Calculated properties

compound & system & theory & remark & result \\
\hline
clean tungsten (110) surface & reaction Si(OH)(OtBu)3 → Si(OtBu)3* + OH* (Si(OH)(OtBu)3 = tris(tert-butoxy)(hydroxy)silane) at a full inhibitor layer of aniline (bound by aniline → C6H6N* + ½ H2; 2.7 per nm²), simulation cell cross-section 1.48 nm² & optB88-vdW//r²SCAN+rVV10 & not checked against measurements; from a constrained structure, not a true saddle & apparent barrier (transition state vs. separated reactants) 0.41 eV; ΔE‡ (from the adsorbed state) 1.72 eV; E$_{TS}$(inhibited) − E$_{TS}$(uninhibited), each at its best site 1.99 eV \\
amorphous WO3 with 4.1 OH per nm² (a model of tungsten's native oxide) & MoCl5 adsorbed on a full inhibitor layer of 3-hexyne (bound by hexyne + H* → C6H11*; 2.7 per nm²), 1.46 nm² cell & r²SCAN+rVV10 & not checked against measurements; one patch of a glass that a learned potential made & energy change on adsorption of the intact molecule (negative if bound) -0.77 eV \\
hydroxylated (0001) surface of wurtzite ZnO with 5.6 bridging OH groups per nm² & reaction [C4H9S]* + HfCl4 → Cl* + [C4H9S]HfCl3* at a full inhibitor layer of butanethiol (bound by BuSH + OH* → C4H9S* + H2O; 5.5 per nm²), 1.44 nm² supercell, gas pressure 10 Pa & transition-state theory on r²SCAN+rVV10 & not checked against measurements; from a constrained structure, not a true saddle; in the adsorbed product the ligand only bridges to the surface; other bonds change too; the polar slab has an unscreened field; the product can fall back, so it assumes a further step that takes 1 s; the top may be a constrained point on the way into the layer; the top of the way in, as none of the reaction's own was located; with estimated vibrations & log10 of the net rate per site in s⁻¹ at 150 °C, ignoring competing reactions -23.1; log10 of the net rate per site in s⁻¹ at 250 °C, ignoring competing reactions -19.3; log10 of the net rate per site in s⁻¹ at 350 °C, ignoring competing reactions -18.2 \\
amorphous HfO$_{2}$ with 6.7 OH/nm² & GeCl4 adsorbed, simulation cell cross-section 1.19 nm² & ωB97M-V//r²SCAN+rVV10 & not checked against measurements; one patch of a glass that a learned potential made & energy change on adsorption of the intact molecule (negative if bound) -1.32 eV \\
hydroxylated (0001) surface of hexagonal La$_{2}$O$_{3}$ with 10.0 OH groups per nm² & reaction [C4H9S]* + Ru(EtCp)2 → EtCp* + [C4H9S]Ru(EtCp) (Ru(EtCp)2 = bis(ethylcyclopentadienyl)ruthenium) at a full inhibitor layer of butanethiol (bound by BuSH + OH* → C4H9S* + H2O; 5.8 per nm²), less one molecule per cell,, 1.20 nm² supercell, gas pressure 10 Pa & transition-state theory on HSE06-D3(BJ)//r²SCAN+rVV10 & not checked against measurements; from a constrained structure, not a true saddle; other bonds change too; the slab has a lower form; the surface has many forms, and lower ones may exist; with estimated vibrations & Arrhenius activation energy of the reaction from the adsorbed state at 250 °C 6.32 eV; log10 of the rate constant from the adsorbed state in s⁻¹ at 250 °C -48.1; log10 of the reaction probability at 250 °C -59.8 \\
clean molybdenum (110) surface & MoO2Cl2 adsorbed on a full inhibitor layer of tris(dimethylamino)(methyl)silane (bound by SiMe(NMe2)3 → SiC5H15N2* + C2H6N*; 1.3 per nm²), less one molecule per cell,, 1.54 nm² supercell, gas pressure 10 Pa & transition-state theory on optB88-vdW//r²SCAN+rVV10 & not checked against measurements; with estimated vibrations & log10 of the equilibrium fractional coverage of the molecular (non-dissociated) precursor state at 400 °C, ignoring its reactions 0.0 \\
amorphous SiO$_{2}$ with 4.1 OH/nm² & reaction O-H* + SiH2I2 → O-SiHI2* + H2 at a full inhibitor layer of (dimethylamino)trimethylsilane (bound by SiMe3(NMe2) + H* → SiC3H9* + C2H7N; 2.8 per nm²), simulation cell cross-section 1.45 nm² & r²SCAN+rVV10 & one patch of a glass that a learned potential made; the slab has a lower form & Bader charge of the reacting O atom at the transition state -1.56 e; Bader charge of the reacting Si atom at the transition state 2.62 e \\
clean ruthenium (0001) surface & reaction Co(iPr-amd)2 → C16H33CoN4* + H* (by C-H scission; Co(iPr-amd)2 = bis(N,N'-diisopropylacetamidinato)cobalt), 1.57 nm² supercell, gas pressure 10 Pa & transition-state theory on r²SCAN+rVV10 & this method missed its lab check on sticking probabilities & log10 of the backward rate constant (s⁻¹) at 250 °C 7.0; log10 of the reaction probability at 250 °C 0.0 \\
β-Si3N4(0001) with 6.0 Si-H and 6.0 NH per nm² & reaction Si-H* + HfCp(NMe2)3 → Si-Hf(C5H5)(NMe2)2* + HNMe2 (HfCp(NMe2)3 = (cyclopentadienyl)tris(dimethylamido)hafnium), 1.50 nm² cell, gas at 10 Pa & transition-state theory on HSE06-D3(BJ)//r²SCAN+rVV10 & r2SCAN+rVV10 missed its lab check on sticking probabilities; a lower path may exist; with estimated vibrations & log10 of the rate constant from the adsorbed state in s⁻¹ at 250 °C -10.2 \\
Cu native-oxide surrogate, Cu$_{2}$O(100) with 5.6 bridging OH per square nanometer & reaction HfCl4 → HfCl4* (between the inhibitors) at a full inhibitor layer of 3-hexyne (bound by hexyne + H* → C6H11*; 2.8 per nm²), 1.43 nm² supercell, gas pressure 10 Pa & transition-state theory on optB88-vdW//r²SCAN+rVV10 & not checked against measurements; a lower path may exist; from a constrained structure, not a true saddle; the top may be a constrained point on the way into the layer; with estimated vibrations & log10 of the net rate per site in s⁻¹ at 150 °C, ignoring competing reactions -1.0; log10 of the net rate per site in s⁻¹ at 250 °C, ignoring competing reactions -0.9; log10 of the net rate per site in s⁻¹ at 350 °C, ignoring competing reactions -1.3 \\
hydroxylated m-ZrO$_{2}$($\bar{1}$11) slab carrying 4.5 bridging OH per nm² & reaction Ru(cymene)(chd) → Ru(cymene)* + chd (Ru(cymene)(chd) = (1,3-cyclohexadiene)(p-cymene)ruthenium), 1.33 nm² supercell, gas pressure 10 Pa & transition-state theory on HSE06-D3(BJ)//r²SCAN+rVV10 & r2SCAN+rVV10 missed its lab check on sticking probabilities; a higher saddle may lie on the way; a lower path may exist; an approximate top, which may be no true saddle; crowded by its periodic images; other bonds change too & log10 of the net rate per site in s⁻¹ at 150 °C, ignoring competing reactions -14.6; log10 of the net rate per site in s⁻¹ at 250 °C, ignoring competing reactions -10.6; log10 of the net rate per site in s⁻¹ at 350 °C, ignoring competing reactions -9.0; log10 of the net rate per site in s⁻¹ at 450 °C, ignoring competing reactions -7.8 \\
bare TiN(100) & reaction Ru(tmm)(CO)3 → Ru(tmm)(CO)2* + CO* (Ru(tmm)(CO)3 = tricarbonyl(trimethylenemethane)ruthenium) at a full inhibitor layer of pentanenitrile (bound by BuCN → C5H8N* + ½ H2; 2.8 per nm²), 1.78 nm² cell, gas at 10 Pa & transition-state theory on rev-vdW-DF2//r²SCAN+rVV10 & not checked against measurements; from a constrained structure, not a true saddle; its electronic state is in doubt; the product can fall back, so it assumes a further step that takes 1 s; with estimated vibrations & log10 of the net rate per site in s⁻¹ at 150 °C, ignoring competing reactions -13.4; log10 of the net rate per site in s⁻¹ at 250 °C, ignoring competing reactions -13.4; log10 of the net rate per site in s⁻¹ at 350 °C, ignoring competing reactions -13.4 \\
Si(100)-(2×1), with one Cl on each dimer atom & reaction Cl* + Hf(MeCp)2Me(OMe) → Me* + Hf(MeCp)2Cl(OMe) (Hf(MeCp)2Me(OMe) = methoxo(methyl)bis(methylcyclopentadienyl)hafnium), 1.18 nm² cell, gas at 10 Pa & transition-state theory on r²SCAN+rVV10 & this method missed its lab check on sticking probabilities; a lower path may exist; the saddle covers only part of the step & log10 of the net rate per site in s⁻¹ at 150 °C, ignoring competing reactions -4.8; log10 of the net rate per site in s⁻¹ at 250 °C, ignoring competing reactions -4.4; log10 of the net rate per site in s⁻¹ at 350 °C, ignoring competing reactions -4.2; log10 of the net rate per site in s⁻¹ at 450 °C, ignoring competing reactions -4.0 \\
NiAl (110), bare & reaction [C4H9S]* + HfCl4 → Cl* + [C4H9S]HfCl3 at a full inhibitor layer of butanethiol (bound by BuSH → C4H9S* + ½ H2; 6.5 per nm²), 0.92 nm² supercell, gas pressure 10 Pa & transition-state theory on optB88-vdW//r²SCAN+rVV10 & not checked against measurements; a higher saddle may lie on the way; an inhibitor lifts off the surface, over an unknown barrier; an unconfirmed saddle; with estimated vibrations & Arrhenius activation energy of the reaction from the adsorbed state at 250 °C 1.27 eV; log10 of the rate constant from the adsorbed state in s⁻¹ at 250 °C 0.2; log10 of the backward rate constant (s⁻¹) at 250 °C 2.1; log10 of the reaction probability at 250 °C -13.0 \\
clean c-TaN(100), distorted & reaction SiMe2(NMe2)2 → SiMe2(NMe2)* + NMe2* (SiMe2(NMe2)2 = bis(dimethylamino)dimethylsilane), simulation cell cross-section 1.54 nm² & RPBE//r²SCAN+rVV10 & not checked against measurements; a structure isn't fully relaxed; its electronic state is in doubt; the ideal slab's distortion is peculiar to this cell & reaction energy with the products still adsorbed, referenced to the separated reactants 0.33 eV \\
amorphous Al$_{2}$O$_{3}$ with 7.2 OH/nm² & reaction O-H* + ZnEt2 → O-ZnEt* + C2H6 (ZnEt2 = diethylzinc) at a full inhibitor layer of aniline (bound by aniline + OH* → C6H6N* + H2O; 4.5 per nm²), 1.11 nm² supercell, gas pressure 10 Pa & transition-state theory on ωB97M-V//r²SCAN+rVV10 & not checked against measurements; one patch of a glass that a learned potential made; the slab has a lower form; with estimated vibrations & log10 of the net rate per site in s⁻¹ at 150 °C, ignoring competing reactions -17.3; log10 of the net rate per site in s⁻¹ at 250 °C, ignoring competing reactions -14.2; log10 of the net rate per site in s⁻¹ at 350 °C, ignoring competing reactions -12.1 \\
clean copper (111) surface & reaction Ru(dmpd)2 → C14H21Ru* + H* (by C-H scission; Ru(dmpd)2 = bis(2,4-dimethylpentadienyl)ruthenium) at a full inhibitor layer of aniline (bound by aniline → C6H6N* + ½ H2; 5.4 per nm²), less one molecule per cell,, 1.48 nm² supercell, gas pressure 10 Pa & transition-state theory on rev-vdW-DF2//r²SCAN+rVV10 & not checked against measurements; a product has no bond to the surface, and might desorb; with estimated vibrations & log10 of the net rate per site in s⁻¹ at 150 °C, ignoring competing reactions -34.8; log10 of the net rate per site in s⁻¹ at 250 °C, ignoring competing reactions -28.3; log10 of the net rate per site in s⁻¹ at 350 °C, ignoring competing reactions -23.9 \\
amorphous MoO3 with 4.1 OH per nm² (a model of molybdenum's native oxide), carrying the product of O-H* + Ru(EtCp)2 → O-Ru(EtCp)* + EtCpH & reaction Ru(EtCp)* + H2 → RuH(EtCp)* + H* (with that H on an atom that held the fragment), 1.46 nm² cell & HSE06-D3(BJ)//r²SCAN+rVV10 & not checked against measurements; from a constrained structure, not a true saddle; one patch of a glass that a learned potential made; the reference surface relaxed to a lower form & ΔE‡ (from the adsorbed state) 0.68 eV; apparent barrier (transition state vs. separated reactants) 0.56 eV \\
bare NiSi(010) surface, indexed in Pnma with b as the shortest axis & reaction Ru(EtCp)2 → Ru(EtCp)* + EtCp* (Ru(EtCp)2 = bis(ethylcyclopentadienyl)ruthenium), simulation cell cross-section 1.13 nm² & RPBE//r²SCAN+rVV10 & not checked against measurements; the slab has a lower form & reaction energy with the products still adsorbed, referenced to the separated reactants -0.54 eV \\
bare WC(0001) with W termination & reaction Mo(CO)6 → Mo(CO)5* + CO*, simulation cell cross-section 0.88 nm² & rev-vdW-DF2//r²SCAN+rVV10 & not checked against measurements & annealed-surface reaction energy, separated reactants to adsorbed products -5.39 eV \\
bare Co(0001) & reaction Ru(tmm)(CO)3 → C7H5O3Ru* + H* (by C-H scission; Ru(tmm)(CO)3 = tricarbonyl(trimethylenemethane)ruthenium) at a full inhibitor layer of butanal (bound by butanal → C4H7O* + ½ H2; 6.1 per nm²), less one molecule per cell,, 1.47 nm² cell & r²SCAN+rVV10 & an unconfirmed saddle; the inhibitors move aside, over an unknown barrier; the reference layer relaxed to a lower form & Bader charge of the reacting Co atom at the transition state 0.08 e; Bader charge of the reacting C atom at the transition state -0.45 e; Bader charge of the reacting H atom at the transition state -0.11 e \\
Si$_{0.5}$Ge$_{0.5}$(100)-2×1 surface with one hydrogen atom bonded to each end of every dimer & bis(ethylcyclopentadienyl)ruthenium adsorbed, simulation cell cross-section 1.22 nm² & optB88-vdW//r²SCAN+rVV10 & not checked against measurements; one random arrangement of the alloy & energy change on adsorption of the intact molecule (negative if bound) -0.85 eV \\
H/Ge(100)-(2×1) at one H per dimer atom & reaction Ge-H* + MoF6 → Ge-F* + MoHF5, simulation cell cross-section 1.28 nm² & r²SCAN+rVV10 & not checked against measurements & reaction energy with the products still adsorbed, referenced to the separated reactants 0.09 eV; reaction energy to the fully separated products, referenced to the separated reactants 0.93 eV; reaction energy for desorption of the gaseous product 0.84 eV \\
bare cubic TaN(100), distorted versus amorphous SiO2 with 4.1 OH per nm² & initial uptake of pentakis(dimethylamido)tantalum with no inhibitor, precursor at 10 Pa & transition-state theory on rev-vdW-DF2//r²SCAN+rVV10 (no better than guessing on published processes) & this method missed its lab check on sticking probabilities; first steps on ideal surfaces, not a film's selectivity; one patch of a glass that a learned potential made; the slab has a lower form; this approach missed its lab check on selectivity; uptake on TaN(100) may be too high & log₁₀ of the uptake-rate ratio of TaN(100) to SiO$_{2}$ at 150 °C 0.0; log₁₀ of the uptake-rate ratio of TaN(100) to SiO$_{2}$ at 250 °C 0.0; log₁₀ of the uptake-rate ratio of TaN(100) to SiO$_{2}$ at 350 °C 0.0 \\